Calculated properties

We ran DFT (r2SCAN) on Sc4AsTeSe3 (space group P1) (Cm order) and found that its average volume per atom is 23.6 Å³/atom.
When InCs2Br5 (space group P4/mmm) is calculated with DFT (LDA), the ΔE_f is -1.71 eV per atom.
When Ni2CaAs2 (space group P4/nmm) ((001) in-plane biaxial strain of -4.5%, no out-of-plane cell relaxation) is calculated with TM (remark: doubtful: the k-mesh, or the interpolation on it, may be too coarse), the near-Fermi-level density of states (DOS, window half-width ≈ 0.2 eV) is 0.549 states/eV per atom.
We ran hybrid DFT (HSE06) on Sn3Au3AgIn2 (space group P3m1) (remark: doubtful) and found that its near-Fermi-level density of states (DOS, window half-width ≈ 0.2 eV) is 0.259 states/eV per atom.